First-principles data

Compound; Space group; Functional; Remark; Alloy formation enthalpy from the R3m parent compounds HgGa4Sb4Te and HgAl4Sb4Te [meV per atom]
HgAl2Ga2Sb4Te; Pm; ωB97X; doubtful: it includes the strain energy of another functional's geometry; 1.775